adsorbate-free W(100), one impact of a neutral 15 eV He atom, perpendicular impact on a slab at 0 K, lateral offsets of 0.90 Å from an uppermost W and 1.31 Å from W lying 1.5 Å below the top, depth positive below the highest host atom by r²SCAN molecular dynamics (remark: one trajectory, not a mean) -> depth z of the projectile 0.5 fs into the simulation -3.37 Å, depth z of the projectile 2.9 fs into the simulation -2.72 Å, depth z of the projectile 5.3 fs into the simulation -2.07 Å, depth z of the projectile 7.8 fs into the simulation -1.42 Å, depth z of the projectile 10.6 fs into the simulation -0.80 Å, depth z of the projectile 11.2 fs into the simulation -0.70 Å
adsorbate-free Mo(110), one impact of a neutral 25 eV Cl atom, perpendicular impact on a slab at 0 K, lateral offsets of 0.87 Å from an uppermost Mo and 0.84 Å from Mo lying 2.1 Å below the top, depth positive below the highest host atom by r²SCAN molecular dynamics (remark: one trajectory, not a mean) -> depth z of the projectile 0.7 fs into the simulation -3.41 Å, depth z of the projectile 5.9 fs into the simulation -2.78 Å, depth z of the projectile 10.9 fs into the simulation -2.15 Å, depth z of the projectile 16.1 fs into the simulation -1.52 Å, depth z of the projectile 20.6 fs into the simulation -1.10 Å, depth z of the projectile 24.3 fs into the simulation -0.94 Å
adsorbate-free Pt(111), one impact of a neutral 4 eV Xe atom, incidence angle 45° from the surface normal, impact parameters 1.09 and 1.00 Å to two top-layer Pt atoms, slab at 0 K, depth measured from the topmost host atom, positive inward by r²SCAN molecular dynamics (remark: one trajectory, not a mean) -> depth z of the projectile 1.3 fs into the simulation -4.35 Å, depth z of the projectile 27.2 fs into the simulation -3.90 Å, depth z of the projectile 53.7 fs into the simulation -3.43 Å, depth z of the projectile 80.2 fs into the simulation -2.97 Å, depth z of the projectile 107.4 fs into the simulation -2.52 Å, depth z of the projectile 136.6 fs into the simulation -2.14 Å